{"compound": "CH2CH(CH2)N(a) → CH2CHCH2(a) + N(a) on the Al-terminated (100) face of NiAl", "method": "RPBE//rev-vdW-DF2", "activation barrier from the adsorbed reactant [eV]": 1.10}
{"compound": "SiBrCl(a) → SiBr(a) + Cl(a) on the Si-terminated (110) face of Mo5Si3", "method": "r2SCAN+rVV10//rev-vdW-DF2", "remark": "the same calculation in rev-vdW-DF2 missed its lab check", "activation barrier from the adsorbed reactant [eV]": 0.86}
{"compound": "the reaction Al(acac)Cl* → AlCl* + acac* on Al/Cu-terminated θ-CuAl2(101)", "system": "acac: acetylacetonate", "method": "rev-vdW-DF2", "remark": "this method missed its lab check; DFT didn't follow the whole path", "activation barrier from the adsorbed reactant [eV]": 1.17}
{"compound": "reaction Ni(CH2CHCH2)(Cp)* → Ni(CH2CHCH)(Cp)* + H* on Ni/Si-terminated NiSi(111) precovered with 5.2 Cl per nm²", "system": "supercell area of 1.16 nm²", "method": "RPBE//rev-vdW-DF2", "remark": "the layer rearranges into a higher form than its reference, and a lower one may exist; the search may have missed a lower arrangement of the layer; the barrier may be too low, as DFT didn't follow the whole path; the reactant is unbound in this method, so this means little", "activation barrier from the adsorbed reactant [eV]": 1.44}
{"compound": "elimination of one N(CH3)2 ligand from surface-bound Mo((CH3)3CN)2(N(CH3)2)2, leaving Mo((CH3)3CN)2(N(CH3)2)* and N(CH3)2* on Mo(321) with a 5.4 Al/nm² precoverage", "system": "supercell area of 1.67 nm²", "method": "RPBE//rev-vdW-DF2", "remark": "the reactant is unbound in this method, so this means little; the top lies below the separated reactants or products", "activation barrier from the adsorbed reactant [eV]": -0.02}
{"compound": "the reaction RuCl4* → RuCl3* + Cl* on Ru(0001) precovered with 5.9 CH3 per nm²", "system": "1.02 nm² cell", "method": "rev-vdW-DF2", "remark": "this method missed its lab check on clean surfaces' barriers; the saddle has no imaginary mode on a rigid slab; the layer rearranges into a higher form than its reference, and a lower one may exist", "activation barrier from the adsorbed reactant [eV]": 0.27, "energy of the transition state relative to the gas-phase reactant [eV]": -4.02, "energy of the transition state less that on the clean surface, both relative to the gas [eV]": 1.90}
{"compound": "the reaction Rh(EtCp)(CO)2* → Rh(EtCp)(CO)* + CO* on Rh(111) precovered with 5.7 NH per nm²", "system": "1.57 nm² cell", "method": "r2SCAN+rVV10//rev-vdW-DF2", "remark": "the same calculation in rev-vdW-DF2 missed its lab check on clean surfaces' barriers; the slab's lower magnetic state isn't used", "activation barrier from the adsorbed reactant [eV]": 0.15, "energy of the transition state relative to the gas-phase reactant [eV]": -2.85, "energy of the transition state less that on the clean surface, both relative to the gas [eV]": 1.03}
{"compound": "H2O* dissociating to OH* + H* on Al/Cu-terminated η2-CuAl(001) (b < c < a)", "method": "RPBE//rev-vdW-DF2", "activation barrier from the adsorbed reactant [eV]": 0.52, "energy of the transition state relative to the gas-phase reactant [eV]": 0.10}
{"compound": "Si3H8* dissociation to SiH3SiHSiH3* + H* on the (10-12) face of Si-terminated NbSi2 carrying 7.8 CH3O per nm²", "system": "supercell area of 1.53 nm²", "method": "rev-vdW-DF2", "remark": "this method missed its lab check on clean surfaces' barriers; the surface itself rearranges; an adsorbed state may be short-lived; it may split as it lands; the barrier may be too low, as DFT didn't follow the whole path", "activation barrier from the adsorbed reactant [eV]": 1.96}
{"compound": "reaction Hf(CH3O)(MeCp)* → Hf(CH3O)* + (MeCp)* on Hf/N-terminated HfN(100)", "method": "rev-vdW-DF2", "remark": "this method missed its lab check", "activation barrier from the adsorbed reactant [eV]": 2.04}
{"compound": "reaction C2* → 2 C* on Ru/Si-terminated CsCl-type RuSi(110) precovered with 12.3 Si per nm²", "system": "supercell area of 0.97 nm²", "method": "RPBE//rev-vdW-DF2", "remark": "the surface itself rearranges; the saddle has no imaginary mode on a rigid slab", "activation barrier from the adsorbed reactant [eV]": 1.63}
{"compound": "reaction AlCpI2* → AlI2* + (Cp)* on Al/Ir-terminated IrAl(110)", "method": "r2SCAN+rVV10//rev-vdW-DF2", "remark": "the same calculation in rev-vdW-DF2 missed its lab check; an adsorbate's ring lies on the surface, and has nearly left its metal; further bonds break past the saddle", "activation barrier from the adsorbed reactant [eV]": 0.87}
{"compound": "the reaction NiCp(NO)* → Ni(NO)* + (Cp)* on Si-terminated NiSi2(111) precovered with 5.2 I per nm²", "system": "1.15 nm² cell", "method": "rev-vdW-DF2", "remark": "this method missed its lab check on clean surfaces' barriers; an adsorbed state may be short-lived", "activation barrier from the adsorbed reactant [eV]": 0.78}
{"compound": "AlI3* dissociation to AlI2* and I* on the Al/Sc-terminated Al3Sc(111) surface at a preadsorbed N(CH3)2 coverage of 4.3 nm⁻²", "system": "supercell area of 1.16 nm²", "method": "r2SCAN+rVV10//rev-vdW-DF2", "remark": "the same calculation in rev-vdW-DF2 missed its lab check on clean surfaces' barriers; an adsorbed state may be short-lived; the layer rearranges into a higher form than its reference, and a lower one may exist", "activation barrier from the adsorbed reactant [eV]": 0.85}
{"compound": "reaction Co(EtCp)2* → Co(EtCp)* + (EtCp)* on Si-terminated CoSi2(111) precovered with 4.7 I per nm²", "system": "supercell area of 1.49 nm²", "method": "RPBE//rev-vdW-DF2", "remark": "includes a transfer of charge that depends on the cell, and is probably overstated; DFT didn't follow the whole path", "activation barrier from the adsorbed reactant [eV]": 2.92}
{"compound": "dissociation of adsorbed SiH3Cl into adsorbed SiH3 and adsorbed Cl on the Si-terminated (10-12) surface of TaSi2 precovered with 9.2 Cl per nm²", "system": "supercell area of 1.53 nm²", "method": "r2SCAN+rVV10//rev-vdW-DF2", "remark": "the same calculation in rev-vdW-DF2 missed its lab check on clean surfaces' barriers; the surface itself rearranges; the layer rearranges into a lower form than its reference; the layer has a lower arrangement that the search missed; the barrier may be too high, as the path starts above the reactants' lowest state; counts from the reactant's rearranged layer; the top may be too high, as its layer is in a higher form than the reactant's; may include a further rebuilding of the surface; the layer is metastable", "activation barrier from the adsorbed reactant [eV]": 2.98}
{"compound": "dissociation of SiHF* into SiH* and F* on the Si-terminated HfSi(210) surface (lattice parameters b < c < a)", "method": "r2SCAN+rVV10//rev-vdW-DF2", "remark": "the same calculation in rev-vdW-DF2 missed its lab check", "activation barrier from the adsorbed reactant [eV]": 0.17}
{"compound": "reaction acac* → CH3CCHC(CH3)O* + O* on Al-terminated Ni2Al3(10-11)", "system": "acac: acetylacetonate", "method": "RPBE//rev-vdW-DF2", "activation barrier from the adsorbed reactant [eV]": 0.35}
{"compound": "the reaction Ru(tmm)(CO)3* → Ru(CH2C(CH)CH2)(CO)3* + H* on Al-terminated RuAl(100) precovered with 6.2 CH3 per nm²", "system": "1.61 nm² cell, tmm: trimethylenemethane", "method": "r2SCAN+rVV10//rev-vdW-DF2", "remark": "the same calculation in rev-vdW-DF2 missed its lab check on clean surfaces' barriers; the barrier may be too high, as the path starts above the reactants' lowest state; the barrier may be too low, as DFT didn't follow the whole path", "activation barrier from the adsorbed reactant [eV]": 2.07, "energy of the transition state relative to the gas-phase reactant [eV]": 1.25, "energy of the transition state less that on the clean surface, both relative to the gas [eV]": 1.45}
{"compound": "reaction CoCp(CO)2* → Co(cyclo[CCHCHCHCH])(CO)2* + H* on Co/Si-terminated CoSi(100) precovered with 14.1 Si per nm²", "system": "supercell area of 1.56 nm²", "method": "RPBE//rev-vdW-DF2", "remark": "the surface itself rearranges; the barrier may be too high, as the path starts above the reactants' lowest state; the reactant is unbound in this method, so this means little", "activation barrier from the adsorbed reactant [eV]": 0.95}
{"compound": "reaction AlH(iPr-amd)* → AlH* + iPr-amd* on Co(0001)", "system": "iPr-amd: N,N'-diisopropylacetamidinate", "method": "optB88-vdW//rev-vdW-DF2", "remark": "the same calculation in rev-vdW-DF2 missed its lab check", "activation barrier from the adsorbed reactant [eV]": 0.57}
{"compound": "the reaction Ti(CH3)Cl3* → TiCl3* + CH3* on Si-terminated C54-TiSi2(111) precovered with 8.8 CH3 per nm²", "system": "1.36 nm² cell", "method": "rev-vdW-DF2", "remark": "this method missed its lab check on clean surfaces' barriers; the surface itself rearranges; an adsorbed state may be short-lived; it may split as it lands; the layer rearranges into a higher form than its reference, and a lower one may exist; may include a further rebuilding of the surface; only an estimate, as no saddle converged", "activation barrier from the adsorbed reactant [eV]": 2.35}
{"compound": "CF4* dissociation to CF3* + F* at the (111) surface of platinum", "method": "optB88-vdW//rev-vdW-DF2", "remark": "the same calculation in rev-vdW-DF2 missed its lab check; the program warned about an electronic state", "activation barrier from the adsorbed reactant [eV]": 2.48, "energy of the transition state relative to the gas-phase reactant [eV]": 2.24}
{"compound": "reaction Ti(N(CH3)2)2Cl2* → Ti(CH3NCH2)(N(CH3)2)Cl2* + H* on Al-terminated Al3Ti(110) precovered with 8.6 Cl per nm²", "system": "supercell area of 1.4 nm²", "method": "rev-vdW-DF2", "remark": "this method missed its lab check on clean surfaces' barriers; the surface itself rearranges; may include a further rebuilding of the surface; the layer is metastable", "activation barrier from the adsorbed reactant [eV]": 1.32, "energy of the transition state relative to the gas-phase reactant [eV]": 0.68}